Compound	Case	Functional	Remark	Result
CH3C(O)CC(CH)O adsorbed on Ir(211)	-	RPBE//rev-vdW-DF2	the same calculation in rev-vdW-DF2 missed its lab check	reaction energy to form it from the gases CH4, H2O and H2 7.24 eV
interstitial O near the interfaces of the ZrO2/SiO2/Si(001) structure	3.2 Å into the amorphous ZrO2 from interface 3, the second interface of SiO2 with ZrO2, bonded to 3 Zr at charge -2, Fermi level at the VBM of Si, against O2 molecules	DFT (r2SCAN)	one site in one model; not converged with the cell's size; not checked against measurements	ΔH_f (q = -2) -3.56 eV